## amorphous Mg2Ta2O7 on monolayer WS2
r²SCAN results
remark: a learned potential made the glass; this method failed its lab check
density of the dielectric: 5.993 g/cm³
electronic contribution to the insulator's dielectric constant: 3.487

## Re(0001) deposited on MgWO4(−111)
r²SCAN+rVV10 results
equilibrium interfacial distance d0: 1.19 Å